First-principles data

F48 In8 Mo1 P7 (P-1), (011) slab by r2SCAN → γ_surf 0.1 J m-2
Al1 Cr1 Mg1 S4 (Imma) by r²SCAN+rVV10 → density 2.94 g/cm3, decomposition energy ΔE_d (compound minus competing phases) 4 meV atom⁻¹, atomisation energy per atom 4.42 eV/atom
MgV2O6 (magnesium metavanadate) (C2/m), W dopant on a vanadium site (W_{V}) by the study of a defect (r²SCAN, along one configuration coordinate) → FWHM of the defect emission band at 300 K 0.68 eV, HR factor of the defect 11.0
TiZn8Ge3Si4P16 (I-4) by r²SCANh → bandgap calculated with spin–orbit coupling (SOC) 1.72 eV, density 3.71 g/cm3, decomposition energy ΔE_d (compound minus competing phases) 46 meV atom⁻¹
Hf3 Te1 (I-4) by r2SCAN → mean atomic volume 22 Å³ per atom
Zr3Cu4Ge6 (I4/mmm) by revTPSS → E_form -0.5 eV/atom
Ir1 N1 Ti3 (Imma), (121) slab by PBEsol → work function φ 2.9 eV
Cd1 Mg1 O4 Zn2 (Pm), (310) slab by r2SCAN → γ_surf 1.1 J m-2
Hf7 O32 Sn8 Ti1 (Fmmm), (011) slab by r2SCAN → γ_surf 1.4 J m-2
ScCu4In (F-43m) by r2SCAN → shear modulus 68 GPa, Young's modulus of elasticity 172 GPa
As1 Cd1 In1 Te1 (R3m), (01-18) slab by r²SCAN+rVV10 → γ_surf 0.5 J m-2
Al8 Pd1 Sc2 (P4/mmm), (100) slab by r2SCAN → γ_surf 1.4 J m-2
Pd3 Se8 (R-3), (12-32) slab by r²SCAN+rVV10 → γ_surf 0.6 J m-2
Ca4RhSn (C2/c) by r²SCAN+rVV10 (remark: the magnetic order is undecided) → largest atomic magnetic moment 0.02 Bohr magnetons, magnetic polarization J 0.02 T, magnitude of the spin polarisation of the Fermi-level density of states 8 %
AlNbO4 (Pbcn), (110) surface by r2SCAN → γ_surf 1.2 J m-2
CaBe2P2 (P-3m1) by HSE06 → calculated bandgap energy 1.4 eV
Ge1 Mn1 Ta1 (P-62m) by r2SCAN → bulk modulus B 161 GPa
Cd4 Mg11 Pb1 Te16 (I-42m), without spin polarization by HSEsol → density 4.51 g/cm3
Mo2 Si3 Ti3 (Amm2) by r²SCAN+rVV10 → E_form -0.6 eV/atom
Al2 Ga1 P3 (Cc), Ge dopant on a P site (GeP) by r²SCAN, against HSE06's band edges → acceptor level above the VBM 0.70 eV, deepest defect level measured from the nearest band edge 0.70 eV
K1 Te16 Zr12 (P-1) by r2SCAN → magnetic moment 0.0 Bohr magnetons per atom
Hg1 Li2 O4 Si1 (I-42m) by r2SCAN → E_form -2.1 eV/atom
V2O3 (C2/c) by r²SCAN+U → density 4.91 g/cm3, decomposition energy ΔE_d (compound minus competing phases) -47 meV atom⁻¹; vs experimental value: V2O3 (corundum, R-3c): density = 4.87 g/cm³ (given as specific gravity)
N6 Ti1 Zr5 (P6_3/mcm) by r2SCAN → magnetic moment 0.0 Bohr magnetons per atom